[r2SCAN + spin-orbit coupling] full-Heusler LuPd2Sn, r2SCAN-relaxed structure: ⟨vF⟩ = 6.65 ×10⁵ m/s